An O atom (neighbours Ga at 1.79 Å (which has 3 O), Zn at 1.97 Å (5 O), Zn at 2.00 Å (5 O); 2.6 Å from the defect) at an O vacancy (charge +1; the missing O was bonded to 1 In, 1 Ga and 2 Zn; nearest metals Ga at 1.9 Å, Zn at 2.0 Å, In at 2.5 Å, Zn at 2.6 Å and Zn at 3.3 Å) in non-crystalline InGaZnO4 was studied in LAK on r2SCAN geometries (remark: not checked against measurements; a learned potential made the glass; it may ionize in a larger cell; this form is never the stable one in HSE06), where its ¹⁷O a_iso equals -57.6 MHz, its principal ¹⁷O HFCC (smallest in magnitude) equals -46.4 MHz, its intermediate-magnitude principal value of the ¹⁷O hyperfine tensor equals -46.5 MHz and its largest-magnitude principal value of the ¹⁷O hyperfine tensor equals -79.8 MHz.